Calculated properties

ωB97M-V//r2SCAN+rVV10 run on iPrNH2 adsorbed on α-cristobalite SiO2(101) with 4.9 single silanols per nm², molecular adsorption, coverage 0.61 nm⁻² (remark: the same calculation in r2SCAN+rVV10 missed its lab check) finished: E_ads (negative for stable adsorption) = -0.94 eV
optB88-vdW//rev-vdW-DF2 run on H2 adsorbed on Ni/Si-terminated NiSi(111) precovered with 5.2 H per nm², 1.16 nm² cell (remark: the same calculation in rev-vdW-DF2 missed its lab check on clean surfaces; the search may have missed a lower arrangement of the layer) finished: adsorption energy (negative values indicate binding) = -0.02 eV
r2SCAN+rVV10//rev-vdW-DF2 run on H2 adsorbed on a (111) rhodium surface already carrying 2.5 ethylcyclopentadienyl ligands per square nanometer, supercell area of 1.57 nm² (remark: the same calculation in rev-vdW-DF2 missed its lab check on clean surfaces; an adsorbed state may be short-lived; it may split as it lands; the slab's lower magnetic state isn't used) finished: adsorption energy (negative values indicate binding) = -0.05 eV
r2SCAN+rVV10//rev-vdW-DF2 run on CO on Mo(110) in the presence of 10.7 nm⁻² of preadsorbed CO, supercell area of 1.12 nm² (remark: the same calculation in rev-vdW-DF2 missed its lab check on clean surfaces) finished: adsorption energy (negative values indicate binding) = -1.12 eV, coverage-induced change in adsorption energy from the clean surface (positive if weaker) = 1.04 eV
RPBE-D3//r2SCAN+rVV10 run on H2 adsorbed on Si0.5Ge0.5(100)-(2×1), with one Cl on each dimer atom, coverage 0.82 per nm², intact (remark: not checked against measurements; one random arrangement of the alloy) finished: E_ads (negative for stable adsorption) = -0.06 eV
r2SCAN+rVV10 run on adsorbed TiF4 on the hydroxylated (-111) surface of monoclinic ZrO2, with 4.5 bridging OH groups per nm², molecular adsorption, coverage 0.75 nm⁻² (remark: not checked against measurements; a bond of the surface opens) finished: E_ads (negative for stable adsorption) = -3.12 eV
ωB97M-V//r2SCAN+rVV10 run on HfCl4/bixbyite-Y2O3(111) (clean surface), molecular adsorption, coverage 0.52 nm⁻² (remark: not checked against measurements; at best metastable, as a reacted form is lower in r2SCAN+rVV10) finished: E_ads (negative for stable adsorption) = -4.02 eV
optB88-vdW//rev-vdW-DF2 run on adsorbed H2 on Si-terminated CoSi2(111) carrying 8.1 pre-adsorbed Cl per nm², supercell area of 1.12 nm² (remark: the same calculation in rev-vdW-DF2 missed its lab check on clean surfaces; the surface itself rearranges) finished: adsorption energy (negative values indicate binding) = -0.06 eV, coverage-induced change in adsorption energy from the clean surface (positive if weaker) = 0.01 eV